Simulation summary

r²SCAN gives a neutral As monovacancy (site 5 of 5) in monoclinic In2Ga4PAs5 in Cm (supercell size: 36 atoms) a mean outward shift of the defect site's first shell of neighbours of -0.215 Å and a largest shift of a host atom of 0.696 Å.
r²SCAN predicts that a neutral Ga antisite on the In site in tetragonal ordered In0.4Ga0.6As0.8Sb0.2 in I-4m2 (supercell size: 30 atoms) has a mean outward shift of the defect site's first shell of neighbours of -0.140 Å and a largest shift of a host atom of 0.150 Å.
r²SCAN gives a neutral Al monovacancy (site 1 of 3) in triclinic Ti2Al5 in P-1 (supercell size: 28 atoms) a mean outward shift of the defect site's first shell of neighbours of 0.002 Å and a largest shift of a host atom of 0.067 Å.
r²SCAN gives a neutral Sn monovacancy in cubic Rh6SnSb in Fm-3m (supercell size: 32 atoms) a mean outward shift of the defect site's first shell of neighbours of -0.043 Å and a largest shift of a host atom of 0.043 Å.
r²SCAN gives a neutral Cd vacancy (site 1 of 2) in Cd4SnS5 in I4/mmm (50-atom cell) a mean outward shift of the defect site's first shell of neighbours of 0.152 Å and a largest shift of a host atom of 0.193 Å.
GGA-PBEsol predicts that a neutral As monovacancy (site 5 of 5) in trigonal Ga6As5Sb in P3m1 (supercell size: 36 atoms) has a mean outward shift of the defect site's first shell of neighbours of -0.380 Å and a largest shift of a host atom of 0.412 Å.
r²SCAN gives a neutral Ir monovacancy (5-fold site) in tetragonal La2Ir3NiP4 in P-4m2 (supercell size: 40 atoms) a mean outward shift of the defect site's first shell of neighbours of 0.114 Å and a largest shift of a host atom of 0.411 Å.
r²SCAN predicts that a neutral Sr monovacancy in tetragonal Sr2Ag3Zn4Sn in P-4m2 (supercell size: 30 atoms) has a mean outward shift of the defect site's first shell of neighbours of -0.033 Å and a largest shift of a host atom of 0.231 Å.